Computed values

We ran HSE06 on C on N's site next to Mg on B's site in h-BN [P63/mmc] (at the measured lattice, charge +1, spin 1/2, about Cs symmetry, nucleus: N with 2 B at 1.44 Å and 1 Mg at 2.01 Å, with the most spin, mean of 2 alike) and found that its principal ¹⁴N hyperfine value (smallest in size) is 25.6 MHz, its principal ¹⁴N hyperfine value (middle in size) is 27.1 MHz, its principal ¹⁴N hyperfine value (largest in size) is 100 MHz and its core-polarization part of the isotropic ¹⁴N hyperfine coupling is -24.4 MHz. When the H interstitial complexed with Li substituting for Al in wurtzite aluminium nitride (charge +1, spin 1, about Cs symmetry, nucleus: N with 3 Al at 1.85 to 1.86 Å and 1 Li at 1.90 Å, 3.37 Å from the atom with the most spin) is calculated with HSE06 (remark: the ground state is unsure), the principal ¹⁴N hyperfine value (smallest in size) is 0.08 MHz, the principal ¹⁴N hyperfine value (middle in size) is 1.24 MHz, the principal ¹⁴N hyperfine value (largest in size) is 3.68 MHz and the core-polarization part of the isotropic ¹⁴N hyperfine coupling is -1.49 MHz.